Calculated properties

Mo(110) surface carrying 1.2 adsorbed nitrogen atoms per nm², with no termination before adsorption, 0.84 nm² cell / r²SCAN+rVV10 (remark: from a provisional projection) / ⟨ICOHP⟩ of N–Mo bonds, added N bound to 2 Mo -6.34 eV / avg. N-Mo bond order from ICOBI, added N on 2 Mo 0.98